DFT results

crystal, space group, case, functional, remark, result
CuSbSe, Pmn21, "(100) surface, 3.8 Å film", HSE03, -, calculated minimum vertical band gap 0.951 eV
Bi2InSe4I, C2/m, "neutral Se-on-Bi antisite, 24-atom cell, from the pure elements", WC, doubtful: it includes the strain energy of another functional's geometry, ΔEf 2.2 eV